orthorhombic ReRu3Co2 [Amm2] by SevenNet-l3i5 (machine-learned potential) (remark: without LO-TO splitting) → highest Γ-point phonon frequency 276 cm^-1